Computed values

| formula | symmetry | system | functional | remark | result |
|---|---|---|---|---|---|
| Cu2 In2 Ni1 Rh1 Zr2 | P-4m2 | - | HSE06 | - | density of states within about 0.2 eV of the Fermi level 0.472 states/eV per atom |
| Cr1 Hf2 Ni1 | P4/mmm | same cell size and shape as Hf2CrPt | r²SCAN+rVV10 | - | density of states within about 0.2 eV of the Fermi level 1.018 states/eV per atom; mean Fermi velocity 2.983 10⁵ m/s; spin polarisation near the Fermi level -28.67 %; largest spin moment on one atom 2.190 μB |
| ordered Mg0.2Hg0.8S | P3m1 | - | r2SCAN | - | lattice constant a 4.166 Å; lattice constant c 33.88 Å; density 6.438 g/cm³; mean distance to the nearest neighbour 2.535 Å |
| C5H6N2O4 | P-1 | - | PBEsol+D3(BJ) | doubtful | mean electron effective mass 3.44 m_e |
| Br2 I2 Li2 Zn1 | P1 | under uniaxial strain of +2% in the [010] direction | PBEsol+U | - | calculated smallest direct gap 3.413 eV |
| HfSn2SiO8 | Pmm2 | - | r2SCAN | - | volume 11.1 Å³/atom |
| Cu1 Ni2 Sn4 | R-3m | - | HSE06 | - | calculated band gap 0.00 eV |
| Ti2VS2Se4 | P3m1 | - | rev-vdW-DF2 | - | volume 20.7 Å³/atom |
| delafossite LaCuO2 | - | - | PBEsol | doubtful | hole mass (harmonic mean over directions) 1.943 m_e |
| Ti3Co5Al2 | P4/mmm | - | AM05 | - | density of states within about 0.2 eV of the Fermi level 0.822 states/eV per atom; spin polarisation near the Fermi level 11.36 %; largest spin moment on one atom 0.858 μB |
| Ba3 O6 Se1 | R-3 | - | WC | - | calculated band gap 2.01 eV |
| Cd1 Se4 Te2 Zn5 | P31m | same cell size and shape as MgZn5Se4Te2 | r²SCANh | - | calculated band gap 1.99 eV |
| Mn3FePd2Ni6 | Pmm2 | - | HSE06 | - | calculated band gap 0.00 eV |
| Co4 Ni1 Si5 | P4/m | - | HSE06 | doubtful | formation energy -0.24 eV/atom |
| Al1 As3 Ga4 N2 | Imm2 | - | r2SCAN | - | volume 17.3 Å³/atom |
| Pt2 S6 Se1 Ta2 Te1 | Cm | - | r²SCAN+D3(BJ) | - | density of states within about 0.4 eV of the Fermi level 0.372 states/eV per atom |
| Hf1 Ni2 Ru4 Zn1 | Amm2 | - | HSE06 | - | calculated band gap 0.00 eV |
| palmierite-type Sr3V2O8 | - | (10-10) plane strained biaxially by +2%, remaining dimensions unchanged | r2SCAN | - | energy relative to the unstrained cell 7.162 meV/atom; mean in-plane stress, positive in tension 4.152 GPa |
| Sc2TiC2 | C2/m | - | r2SCAN | - | density of states within about 0.2 eV of the Fermi level 0.329 states/eV per atom |
| Ba1 Ca1 Mo2 O8 | I-4 | - | r2SCAN | doubtful | hole mass (harmonic mean over directions) 2.553 m_e |
| Al1 In2 N3 | P3m1 | under uniaxial strain of +1% in the [0001] direction | PBEsol | - | energy relative to the unstrained cell 0.949 meV/atom; uniaxial stress, positive in tension 2.445 GPa |
| Al2 La1 Li3 | P6/mmm | - | sX-LDA | - | calculated band gap 0.00 eV |
| ordered AlAs0.2Sb0.8 | I-4 | - | SevenNet-0+D3(BJ) (machine-learned potential) | - | volume 27.6 Å³/atom |
| 3R-Lu2CCl2 | - | under uniaxial strain of +1% in the [1-100] direction | TASK | - | calculated smallest direct gap 1.829 eV |
| Cr1 Fe1 Ga1 Ru1 | F-43m | - | PET-OMat-S (machine-learned potential) | - | bulk modulus 193 GPa |
| Cu1 F6 Tc1 | R-3 | (0001) plane strained biaxially by +1.5%, remaining dimensions unchanged | r2SCAN | - | mean distance to the nearest neighbour 1.932 Å; shortest distance from F to its first shell of neighbours 1.915 Å; longest distance from F to its first shell of neighbours 2.053 Å |
| Al6 Ca1 Ni2 Pd2 | Amm2 | - | HSE06 | - | density of states within about 0.4 eV of the Fermi level 0.308 states/eV per atom |
| Ni3InSn3 | Cm | - | PBEsol | - | formation energy -0.25 eV/atom |
| RaSrCaFeSe6 | F-43m | - | PBEsol | - | net magnetic moment 0.26 μB/atom |
| Al5NAs2Sb2 | Cm | at 0.5 GPa | SevenNet-l3i5 (machine-learned potential) | - | volume 23.3 Å³/atom |
| Al4 Cu1 Nb5 | P4/mmm | under biaxial strain of +1.6% in the (110) plane | optPBE-vdW | - | volume 16.7 Å³/atom |
| Cu1 Sr1 | Pm-3m | - | HSE06 | - | calculated band gap 0.00 eV |